| Compound | Case | Functional | Remark | A_iso(¹¹⁵In) [MHz] | ¹¹⁵In A-tensor principal value (smallest by absolute value) [MHz] | Principal hyperfine parameter A_ii of ¹¹⁵In (second largest in magnitude) [MHz] | ¹¹⁵In hyperfine coupling tensor principal component (largest in magnitude) [MHz] |
|---|---|---|---|---|---|---|---|
| amorphous InGaZnO4 of low density (5.24 g/cm³) | In atom (neighbours O at 2.05, 2.07 and 2.14 Å; nearest metal Zn at 3.25 Å; 3.18 Å from the defect) with the most spin in its sphere at an O vacancy holding one H (charge 0; as H on metal; the missing O was bonded to 2 Ga and 2 Zn; nearest metals Ga at 1.7 Å, Zn at 2.5 Å, Ga at 2.9 Å, In at 3.3 Å and Zn at 3.5 Å) | r²SCAN | not checked against measurements; a learned potential made the glass; this method's Ga and In couplings were 30 to 70% too small in two measured radicals; the isotropic part lacks core polarization; this form is never the stable one in HSE06 | 5693 | 5589 | 5590 | 5899 |